First-principles data

r2SCAN predicts that half-Heusler LuPdSb (space group F-43m) has a volume of 23 Å³ per atom. r2SCAN gives hexagonal manganese hexafluorozirconate (space group P63/mmc, #194) a formation energy of -3.6 eV per atom. r²SCAN+rVV10 predicts that Rb2HgCl4 (space group Ama2) has a density of 3.83 g/cm³, an energy above competing phases of 31 meV/atom and a cohesive energy of 2.77 eV/atom. r2SCAN gives cubic InAcNa2 (space group Fm-3m, #225) a magnetic moment of 0.0 μB per atom.